{"formula": "Sr2PdIn2", "case": "(001) thin film, ca. 11 Å thick, in the ordered crystal's own setting, outermost In sites occupied by Sn", "xc": "r²SCAN", "mean density of states in a window of roughly ±0.2 eV centred on E_F [states/eV per atom]": 0.469}
{"formula": "(10-11)-oriented ZrTi6Sb6 surface", "sg": "P6/mmm", "case": "4.3 Å thick", "xc": "GGA-PBEsol", "mean density of states in a window of roughly ±0.2 eV centred on E_F [states/eV per atom]": 0.960}
{"formula": "Co2PtNi2", "sg": "I4/mmm", "case": "(110) surface, 5.5 Å film", "xc": "HSE03", "remark": "doubtful: the run may have ended in a false, metastable or unconverged electronic or spin state", "mean density of states in a window of roughly ±0.2 eV centred on E_F [states/eV per atom]": 0.273, "spin polarization near the Fermi level [%]": 2.56, "maximum spin magnetic moment on a single atom [Bohr magnetons]": 2.228}
{"formula": "TiV3C2P2", "sg": "P3m1", "xc": "HSEsol", "mean density of states in a window of roughly ±0.2 eV centred on E_F [states/eV per atom]": 0.282}